DFT results

cubic AsB (space group F-43m), Be–C defect pair (Be_B–C_As), lowest-energy configuration for each charge state; r²SCAN (remark: not checked against measurements); lowest principal elastic dipole moment at charge -1 and EF = Ev (positive sign: defect expands the lattice): -10.7 eV; elastic dipole tensor, middle principal component, q = -1, EF at VBM, positive if the defect expands the lattice: -8.6 eV; highest principal component of the elastic dipole tensor, P_max (charge state -1, Fermi level at the valence band maximum, positive for expansion of the host): -8.6 eV